Calculations on Ag_3 on clean Ti-terminated TiN(111) (lowest-energy structure found, unreacted with the surface) with RPBE (remark: the same calculation in r2SCAN+rVV10 missed its lab check; the program warned about an electronic state; the slab's magnetism may be an artefact) yield an E_b = [n E_adatom/slab − E_cluster/slab − (n − 1) E_slab]/n of 0.02 eV and an E_detach (one atom to an isolated adatom) of 0.01 eV.
With r2SCAN meta-GGA, we obtain for an O atom (bonded to 4 In; 3.73 Å from the defect) at an O vacancy (charge 0; the missing O was bonded to 3 In and 1 Ga; nearest metals In at 1.8 Å, Ga at 1.9 Å, In at 2.6 Å, In at 3.4 Å and In at 3.6 Å) in amorphous In-Ga-Zn oxide (In:Ga:Zn = 2:1:1) (remark: not checked against measurements; a learned potential made the glass; with the core hole its sign may differ) an O 1s binding energy shift without final-state effects, relative to the O average in the defect-free film of -0.03 eV and a defect-induced initial-state shift in the O 1s binding energy of the same atom of -0.02 eV.
With ωB97M-V//ωB97X-D3(BJ), we obtain for gaseous CuCp(CNMe) (name: (cyclopentadienyl)(methyl isocyanide)copper) (remark: the ion is at best metastable) a contribution of carbon 2p atomic orbitals to the molecular orbital holding the excess electron in the relaxed anion of 66 %, a contribution of nitrogen 2p atomic orbitals to the molecular orbital holding the excess electron in the relaxed anion of 11 %, a contribution of copper 3d atomic orbitals to the molecular orbital holding the excess electron in the relaxed anion of 5 %, a weight of the relaxed anion's excess-electron orbital outside the span of the occupied free-atom shells of 6 % and an excess-electron orbital RMS radius (optimised anion) of 2.1 Å.
Calculations on an In atom (bonded to 5 O; 3.73 Å from the defect) at an O vacancy holding one H (charge -1; as H on metal; the missing O was bonded to 2 In, 1 Ga and 1 Zn; nearest metals Zn at 2.1 Å, Ga at 2.2 Å, In at 2.6 Å, Ga at 3.2 Å and In at 3.2 Å) in amorphous InGaZnO4 of low density (4.75 g/cm³) with HSE06 on r2SCAN geometries (remark: such values missed their lab check, which had only other elements; a learned potential made the glass; it may ionize in a larger cell; metals trap two of the electrons, and in HSE06 such forms are almost never as stable as charge +1; includes a lasting rearrangement of the glass) yield a ¹¹⁵In quadrupolar coupling constant C_Q of 194 MHz.
Calculations on the gas-phase reaction Cu(Me-amd)2 + H2O → Cu(OH)(Me-amd) + HMe-amd (Me-amd: N,N'-dimethylacetamidinato) with ωB97M(2)//PBE0-D3(BJ) (remark: not checked against measurements) yield a ΔrH(298 K) of 54.4 kJ mol⁻¹.
Calculations on Mo(CO)6 adsorbed on a full inhibitor layer of trimethylamine (bound by NMe3 → C3H8N* + ½ H2; 3.3 per nm²), less one molecule per cell, on clean (110) surface of molybdenum (1.54 nm² periodic slab model) with transition-state theory on optB88-vdW//r2SCAN+rVV10 (remark: not checked against measurements; with estimated vibrations) yield an activation energy of non-dissociative desorption at 250 °C (Arrhenius) of 0.89 eV, a log10 of the rate constant for non-dissociative desorption in s⁻¹ at 150 °C of 10.0 and a log10 of the rate constant for non-dissociative desorption in s⁻¹ at 250 °C of 12.0.
Calculations on the electron-induced heterolysis RhH(PF3)4 → RhH(PF3)3⁺ + PF3⁻ in the gas phase with ωB97M-V//ωB97X-D3(BJ) (remark: not checked against measurements) yield a 0 K thermochemical threshold energy of 9.97 eV.
Calculations on Au on Si's site in 4H-SiC (P63mc) (on the hexagonal site of Si, net spin 2 μB at charge -1 and 1 μB at charge -2) with DD-r2SCAN (remark: from an extrapolated curve; such barriers missed their lab check, and real ones can be far lower) yield a classical barrier to electron trapping by the defect in charge state -1, from configuration-coordinate curves of 0.86 eV.
Calculations on the reaction Ni(CH3CH(CH2)CH3)(tmeda)Cl* + H* → Ni(tmeda)Cl* + CH3CH(CH3)CH3* on Al/Ni-terminated NiAl(110) (tmeda: tetramethylethylenediamine) with harmonic transition-state theory on rev-vdW-DF2 (remark: this method missed its lab check on barriers; further bonds break past the saddle) yield a base-10 logarithm of the per-site forward rate constant in s⁻¹ at 200 °C and unit coverages of 4.6, a base-10 logarithm of the per-site forward rate constant in s⁻¹ at 300 °C and unit coverages of 6.2, a base-10 logarithm of the per-site forward rate constant in s⁻¹ at 400 °C and unit coverages of 7.3 and a log10 of the reverse rate constant in s⁻¹ at 300 °C, per site at unit coverages of -7.9.
With r2SCAN+rVV10, we obtain for Si(OEt)4 adsorbed on fluorinated monoclinic HfO2(001), with 7.6 bridging F per nm² (coverage 0.95 per nm², intact) (remark: one of several forms of this termination; the surface is metastable, as it has a lower form; at best metastable, as a reacted form is lower in r2SCAN+rVV10) a closest bonding distance of adsorbate O to surface Hf of 2.16 Å, a closest bonding distance of adsorbate Si to surface O of 1.71 Å, a largest Δd(Si-O) on adsorption of 0.253 Å and a largest Δd(C-O) on adsorption of 0.013 Å.
With PBEsol ΔSCF on r2SCAN+rVV10 geometries, we obtain for a surface Si atom (bonded to 3 Si, and to C of the adsorbate; 0.2 Å below the adsorbate-free surface's top heavy atom) beside reacted ZnMe2 (split into CH3Zn (on Si) and CH3 (on Si)) on clean Si(100)-p(2×2) surface with asymmetric dimers (0.85 nm⁻² coverage) (remark: its lab check passed, but had no case like this; other products may be lower) a Si 2p3/2 binding energy (referenced to the vacuum level of the adsorbate-free surface, calibrated to one measured line) of 104.69 eV and a binding energy offset of the silicon 2p3/2 photoemission peak from the substrate's own peak of 0.35 eV.
Calculations on the gas-phase reaction Sn(NEtMe)4 → Sn(NHMe)(NEtMe)3 + C2H4 with r2SCAN-D4//PBE0-D3(BJ) (remark: not checked against measurements) yield a ΔH‡ (298 K), one step of 244.5 kJ mol⁻¹.
With GGA-PBEsol, we obtain for a single Ru adatom on one layer of pseudomorphic Co on Ru(0001) (remark: the same calculation in r2SCAN+rVV10 missed its lab check on metal adatoms; the adatom is metastable, as it's lower once it enters or rearranges the surface; it's partly embedded in the top layer; functionals disagree on its spin; the added element's arrangement is assumed) an adsorption energy relative to the free atom (negative = bound) of -6.259 eV.
Calculations on the reaction MoCl5 → MoCl4* + Cl* at a full inhibitor layer of (dimethylamino)trimethylsilane (bound by SiMe3(NMe2) → SiC5H14N* + ½ H2; 1.8 per nm²) on clean (111) surface of platinum (A = 1.67 nm², P = 10 Pa) with transition-state theory on r2SCAN+rVV10 (remark: not checked against measurements; an unconfirmed saddle; the inhibitors move aside, over an unknown barrier; the product can fall back, so it assumes a further step that takes 1 s; with estimated vibrations) yield a common logarithm of the net per-site reaction rate in s⁻¹ at 250 °C, competition from other reactions ignored of 0.3, a common logarithm of the net per-site reaction rate in s⁻¹ at 400 °C, competition from other reactions ignored of 0.4 and a common logarithm of the net per-site reaction rate in s⁻¹ at 550 °C, competition from other reactions ignored of -1.1.
Calculations on the gas-phase dissociative ionization e⁻ + WEtF5 → WEtF4⁺ + F + 2 e⁻ with ωB97M-V//ωB97X-D3(BJ) (remark: not checked against measurements) yield a 0 K thermochemical threshold energy of 12.47 eV.
With HSE06 on r2SCAN geometries, we obtain for substitutional Cd on the Al sublattice at an anti-phase boundary on (110) in cubic AlAs (#216) (laterally displaced from the ideal structure, net charge -1 e (e > 0)) (remark: not checked against measurements; the reference site may not be converged) a ΔE_seg (site adjacent to the fault plane, nearest position, negative = segregation favored) of 0.131 eV and a ΔE_seg (most favorable site near the fault, negative = segregation favored) of -0.110 eV.